{"compound": "GdAgGe", "space_group": "P-62m", "method": "r2SCAN", "crystallographic density Dx [g/cm^3]": 8.86, "cohesive energy (E_coh) [eV per atom]": 4.26}
{"compound": "InIr2NbS6", "space_group": "R3", "method": "r2SCAN+rVV10", "crystallographic density Dx [g/cm^3]": 5.85, "formation energy ΔEcp relative to the most competing phases [meV per atom]": 219, "cohesive energy (E_coh) [eV per atom]": 4.89}
{"compound": "Cs2NaTaTe4", "space_group": "I-42m", "method": "r2SCAN+rVV10", "crystallographic density Dx [g/cm^3]": 5.00, "cohesive energy (E_coh) [eV per atom]": 3.53}
{"compound": "LuPt2In", "space_group": "C2/m", "method": "r2SCAN", "crystallographic density Dx [g/cm^3]": 15.19, "formation energy ΔEcp relative to the most competing phases [meV per atom]": 43, "cohesive energy (E_coh) [eV per atom]": 5.54, "N(EF) [per eV per atom]": 0.42}
{"compound": "PtZrSe2S2", "space_group": "R-3m", "method": "r2SCAN+rVV10", "crystallographic density Dx [g/cm^3]": 6.12, "cohesive energy (E_coh) [eV per atom]": 5.05}
{"compound": "Mn3Ge2Te6", "space_group": "P-31c", "method": "r2SCAN", "crystallographic density Dx [g/cm^3]": 5.64, "cohesive energy (E_coh) [eV per atom]": 3.16}
{"compound": "NbVF6", "space_group": "P-1", "method": "r2SCAN", "crystallographic density Dx [g/cm^3]": 3.70, "cohesive energy (E_coh) [eV per atom]": 5.24}
{"compound": "KCuF4", "space_group": "Cmcm", "method": "r2SCAN", "crystallographic density Dx [g/cm^3]": 3.44, "cohesive energy (E_coh) [eV per atom]": 3.55}
{"compound": "Rb2MgBeF6", "space_group": "Fm-3m", "method": "r2SCAN", "crystallographic density Dx [g/cm^3]": 4.39, "formation energy ΔEcp relative to the most competing phases [meV per atom]": 194, "cohesive energy (E_coh) [eV per atom]": 4.49}
{"compound": "RbNaO", "space_group": "P4/nmm", "method": "rev-vdW-DF2", "crystallographic density Dx [g/cm^3]": 3.82, "formation energy ΔEcp relative to the most competing phases [meV per atom]": -7}
{"compound": "GeH3Cl", "space_group": "Cmc21", "method": "r2SCAN+rVV10", "crystallographic density Dx [g/cm^3]": 2.36, "formation energy ΔEcp relative to the most competing phases [meV per atom]": 44, "cohesive energy (E_coh) [eV per atom]": 2.72}
{"compound": "La2IrSi", "space_group": "Pmn2_1", "method": "PBE", "crystallographic density Dx [g/cm^3]": 8.18, "formation energy ΔEcp relative to the most competing phases [meV per atom]": 57, "cohesive energy (E_coh) [eV per atom]": 5.82, "N(EF) [per eV per atom]": 0.93}
{"compound": "Ba3AlP3", "space_group": "Cmce", "method": "r2SCAN+rVV10", "crystallographic density Dx [g/cm^3]": 4.17, "formation energy ΔEcp relative to the most competing phases [meV per atom]": -35, "cohesive energy (E_coh) [eV per atom]": 4.26}
{"compound": "MgRh6As4", "space_group": "P-6m2", "method": "r2SCAN", "crystallographic density Dx [g/cm^3]": 9.02, "formation energy ΔEcp relative to the most competing phases [meV per atom]": 139, "cohesive energy (E_coh) [eV per atom]": 4.62, "N(EF) [per eV per atom]": 0.40}
{"compound": "NaLiSc2O4", "space_group": "Imma", "method": "r2SCAN", "crystallographic density Dx [g/cm^3]": 3.49, "formation energy ΔEcp relative to the most competing phases [meV per atom]": 44, "cohesive energy (E_coh) [eV per atom]": 5.90}
{"compound": "YCo2As2", "space_group": "I4/mmm", "method": "PBE", "crystallographic density Dx [g/cm^3]": 7.42, "cohesive energy (E_coh) [eV per atom]": 4.74, "N(EF) [per eV per atom]": 0.41}
{"compound": "RbZnP", "space_group": "P63/mmc", "method": "LAK", "crystallographic density Dx [g/cm^3]": 3.77, "formation energy ΔEcp relative to the most competing phases [meV per atom]": -106}
{"compound": "Ca2PtO4", "space_group": "Pbam", "method": "r2SCAN", "crystallographic density Dx [g/cm^3]": 6.42, "formation energy ΔEcp relative to the most competing phases [meV per atom]": -8, "cohesive energy (E_coh) [eV per atom]": 5.24}
{"compound": "Rb2MnCl6", "space_group": "P-3m1", "method": "PBE", "crystallographic density Dx [g/cm^3]": 2.67, "formation energy ΔEcp relative to the most competing phases [meV per atom]": 33, "cohesive energy (E_coh) [eV per atom]": 3.01}
{"compound": "MnRh", "space_group": "Pm-3m", "method": "r2SCAN", "crystallographic density Dx [g/cm^3]": 9.38, "cohesive energy (E_coh) [eV per atom]": 4.75, "N(EF) [per eV per atom]": 0.812}
{"compound": "CuCoSc2O6", "space_group": "R3", "method": "r2SCAN+rVV10", "crystallographic density Dx [g/cm^3]": 5.07, "formation energy ΔEcp relative to the most competing phases [meV per atom]": 70, "cohesive energy (E_coh) [eV per atom]": 5.87}
{"compound": "EuGa2", "space_group": "Cmmm", "method": "r2SCAN", "crystallographic density Dx [g/cm^3]": 7.23, "formation energy ΔEcp relative to the most competing phases [meV per atom]": 18, "cohesive energy (E_coh) [eV per atom]": 3.24, "N(EF) [per eV per atom]": 0.34}
{"compound": "LiSrVO4", "space_group": "C2/m", "method": "r2SCAN", "crystallographic density Dx [g/cm^3]": 3.86, "cohesive energy (E_coh) [eV per atom]": 5.62}
{"compound": "Sr3La2Al2O8(O2)", "space_group": "I4/mmm", "method": "r2SCAN", "crystallographic density Dx [g/cm^3]": 5.62, "cohesive energy (E_coh) [eV per atom]": 6.06}
{"compound": "K3CuO2", "space_group": "P4_2/mnm", "method": "r2SCAN", "crystallographic density Dx [g/cm^3]": 2.81, "formation energy ΔEcp relative to the most competing phases [meV per atom]": 9, "cohesive energy (E_coh) [eV per atom]": 3.21}
{"compound": "KZn4SbO7", "space_group": "P6_3mc", "method": "r2SCAN", "crystallographic density Dx [g/cm^3]": 5.47, "formation energy ΔEcp relative to the most competing phases [meV per atom]": -7, "cohesive energy (E_coh) [eV per atom]": 3.94}
{"compound": "MgCdSi2P4", "space_group": "Pc", "method": "r2SCAN", "crystallographic density Dx [g/cm^3]": 3.11, "formation energy ΔEcp relative to the most competing phases [meV per atom]": 2, "cohesive energy (E_coh) [eV per atom]": 3.61}
{"compound": "AlRuO4", "space_group": "P-42_1m", "method": "r2SCAN", "crystallographic density Dx [g/cm^3]": 5.44, "formation energy ΔEcp relative to the most competing phases [meV per atom]": -9, "cohesive energy (E_coh) [eV per atom]": 5.53}
{"compound": "GdFe3B2", "space_group": "P6/mmm", "method": "r2SCAN", "crystallographic density Dx [g/cm^3]": 8.26, "cohesive energy (E_coh) [eV per atom]": 5.27, "N(EF) [per eV per atom]": 0.49}
{"compound": "ZnOsS3", "space_group": "Pmc2_1", "method": "r2SCAN", "crystallographic density Dx [g/cm^3]": 6.47, "cohesive energy (E_coh) [eV per atom]": 4.08}
{"compound": "Sr2CoTcO6", "space_group": "C2/m", "method": "r2SCAN+U", "crystallographic density Dx [g/cm^3]": 5.82, "formation energy ΔEcp relative to the most competing phases [meV per atom]": -38}
{"compound": "YPt2B", "space_group": "P6_222", "method": "PBE", "crystallographic density Dx [g/cm^3]": 12.33, "formation energy ΔEcp relative to the most competing phases [meV per atom]": -78, "cohesive energy (E_coh) [eV per atom]": 6.39, "N(EF) [per eV per atom]": 0.22}